DFT results

We ran PBEsol on Si substituting for Al in β1-Cu3Al (space group Fm-3m) (1 in 8) and found that its density of states N(E) averaged over approximately EF ± 0.4 eV is 0.273 states/eV per atom.
When the point defect Pd(Cr) in Cu3Au-type CrPt3 (25% Pd) is calculated with LDA, the density of states N(E) averaged over approximately EF ± 0.4 eV is 1.263 states/eV per atom, the degree of spin polarisation around EF is 40.17 %, the net magnetic moment of the simulation cell (spin only) is 6.23 μ_B and the largest atomic spin magnetic moment is 2.360 μ_B.
When GeS2 (space group P21/c, No. 14) is calculated with PBEsol+D3(BJ) (remark: doubtful: it includes the strain energy of another functional's geometry), the formation energy is -0.4 eV atom⁻¹. In experiments on GeS2 (phase not stated), the formation enthalpy is -125.4 kJ/mol (298 K).
When a (100)-oriented MgAl2GeN4 surface (space group I-42m, No. 121) (6.8 Å film) is calculated with r2SCAN, the conduction band minimum below the vacuum level is 5.9 eV.
When a sheet of RhPoAt (space group C2/m) (3 layers) is calculated with HSE06+D3(BJ), the calculated E_gap is 0.6 eV.
We ran r2SCAN on the (110) surface of Mg2SSe (space group I-42d) (10.2 Å film) and found that its conduction band minimum below the vacuum level is 2.9 eV.
When SrCa2O3 (space group P-3m1, No. 164) is calculated with HSE06, the formation energy is -2.9 eV atom⁻¹.
We ran r2SCAN on a (10-10)-oriented BaIrGa2 surface (space group P63/mmc, No. 194) (3.7 Å film) (remark: doubtful) and found that its work function φ is 3.2 eV.
We ran AM05 on the neutral point defect V(Al) (site 1 of 2) in Sc3Ga3Al2N8 (space group P-4, No. 81) (32-atom cell) and found that its calculated occupied-unoccupied gap is 0.000 eV.
We ran HISS on a neutral Rh vacancy in Ru3RhAl4 (space group I4/mmm) (40-atom cell) and found that its density of states N(E) averaged over approximately EF ± 0.4 eV is 0.329 states/eV per atom.
We ran PET-OMAD-S (machine-learned potential) on the point defect W(Sc) in ScHfSb (space group P4/nmm, No. 129) (1 in 8) and found that its substitutional energy is 3.4 eV.
When Sc3Rh2PdGa3 (space group P-62m, No. 189) is calculated with vdW-DF2 (remark: doubtful), the density of states N(E) averaged over approximately EF ± 0.2 eV is 0.678 states/eV per atom.
When the point defect Pb(Sc) in a sheet of ScPS4 (1 in 6) is calculated with LDA, the calculated widest gap in the density of states around EF is 1.596 eV and the calculated occupied-unoccupied gap is 0.083 eV.
We ran PBEsol on CdZnHg2STe3 (space group Amm2, No. 38) and found that its ρ is 6.798 g/cm3, its ⟨dNN⟩ is 2.594 angstrom, its a-axis length is 4.403 angstrom, its b lattice parameter is 8.831 angstrom, its c-axis lattice parameter is 12.49 angstrom and its average nearest-neighbor distance around Hg (CN = 4) is 2.747 angstrom.
We ran PBEsol on TiNb2Ga2 (space group P4/mbm) and found that its bulk modulus B is 165 GPa.
We ran HSE06 on Ba3In2As3P (space group Cm) and found that its calculated E_gap is 0.6 eV.